First-principles data

1. triclinic C$_{13}$H$_{10}$CdFNO$_5$ in No. 2: r2SCAN+rVV10 E$_{form}$ -0.46 eV atom⁻¹
2. tetragonal NpCl$_4$ (neptunium tetrachloride) in No. 141: r2SCAN+rVV10 E$_{form}$ -2.18 eV atom⁻¹; vs experiment: formation enthalpy = -984 kJ/mol (single crystal, 298 K)
3. tetragonal K$_2$MgH$_2$F$_2$ in No. 139: r2SCAN meta-GGA E$_{form}$ -1.85 eV atom⁻¹
4. rhombohedral thallium plutonium hafnium telluride (Tl$_3$Pu$_3$HfTe$_8$) in No. 166: r2SCAN+rVV10 E$_{form}$ -1.01 eV atom⁻¹
5. hexagonal strontium palladium silicide (SrPd$_3$Si$_2$) in No. 191: r2SCAN meta-GGA E$_{form}$ -0.73 eV atom⁻¹
6. Li4BeN2 in R-3m: r2SCAN meta-GGA E$_{form}$ -0.70 eV atom⁻¹
7. LaSc5 in Cm: r2SCAN meta-GGA E$_{form}$ 0.07 eV atom⁻¹
8. RbNi2Te3 in P-3m1: r2SCAN+rVV10 E$_{form}$ -0.43 eV atom⁻¹
9. cubic Nb-Ni-Sn compound NbNiSn in No. 216: r2SCAN meta-GGA E$_{form}$ -0.19 eV atom⁻¹
10. C15H14N2O5W in P21: r2SCAN+rVV10 E$_{form}$ -0.26 eV atom⁻¹
11. C14H20N6NiS4 in P-1: r2SCAN+rVV10 E$_{form}$ -0.02 eV atom⁻¹
12. NaCl-type dysprosium bismuthide: r2SCAN+rVV10 E$_{form}$ -1.13 eV atom⁻¹; vs experiment: formation enthalpy = -45 kcal/mol (NaCl type)
13. rhombohedral C$_6$H$_{12}$PN$_3$S in No. 160: r2SCAN+rVV10 E$_{form}$ -0.09 eV atom⁻¹
14. hexagonal KCrO$_2$ (potassium chromite) in No. 194: r2SCAN+U E$_{form}$ -2.14 eV atom⁻¹
15. elpasolite Cs$_2$NaLuF$_6$: r2SCAN meta-GGA E$_{form}$ -3.59 eV atom⁻¹
16. hexagonal nickel indium germanide (Ni$_3$InGe$_2$) in No. 191: r2SCAN meta-GGA E$_{form}$ -0.27 eV atom⁻¹
17. NaTlFe2Cl8 in C2/m: r2SCAN+U+rVV10 E$_{form}$ -1.23 eV atom⁻¹
18. tetragonal lanthanum rhodium phosphide (La$_2$Rh$_5$P$_2$) in No. 123: r2SCAN meta-GGA E$_{form}$ -1.01 eV atom⁻¹
19. filled skutterudite NdFe4P12: r2SCAN meta-GGA E$_{form}$ -0.54 eV atom⁻¹
20. tetragonal potassium sodium chromium oxide (K$_2$NaCrO$_4$) in No. 82: r2SCAN+U E$_{form}$ -1.97 eV atom⁻¹
21. rhombohedral lithium calcium neptunium oxide (LiCa$_2$NpO$_6$) in No. 146: r2SCAN meta-GGA E$_{form}$ -2.90 eV atom⁻¹
22. monoclinic Ba$_3$Pb(SO$_4$)$_4$ in No. 6: r2SCAN meta-GGA E$_{form}$ -2.23 eV atom⁻¹
23. orthorhombic Ca-Ga-Al compound CaGaAl in No. 62: r2SCAN meta-GGA E$_{form}$ -0.48 eV atom⁻¹
24. parkerite (Ni$_3$Bi$_2$S$_2$): r2SCAN meta-GGA E$_{form}$ -0.32 eV atom⁻¹
25. triclinic ordered Ge$_{0.0625}$Si$_{0.9375}$ in No. 1: r2SCAN meta-GGA E$_{form}$ 0.00 eV atom⁻¹
26. orthorhombic yttrium tantalum rhodium antimonide (YTaRh$_2$Sb$_2$) in No. 31: r2SCAN meta-GGA E$_{form}$ -0.91 eV atom⁻¹
27. Sc3Mn7B2 in R-3m: r2SCAN meta-GGA E$_{form}$ -0.23 eV atom⁻¹
28. triclinic C$_{18}$H$_{16}$N$_4$O$_2$S in No. 1: r2SCAN+rVV10 E$_{form}$ -0.11 eV atom⁻¹
29. monoclinic Ni-Ir compound Ni$_2$Ir in No. 12: r2SCAN meta-GGA E$_{form}$ 0.05 eV atom⁻¹
30. orthorhombic Ba-Cu-Zn compound BaCu$_2$Zn in No. 59: r2SCAN meta-GGA E$_{form}$ -0.11 eV atom⁻¹
31. trigonal Y-Zr-Ir compound Y$_2$ZrIr$_3$ in No. 164: r2SCAN meta-GGA E$_{form}$ -0.86 eV atom⁻¹
32. triclinic manganese chromium oxide (Mn$_2$CrO$_4$) in No. 2: r2SCAN+U E$_{form}$ -2.19 eV atom⁻¹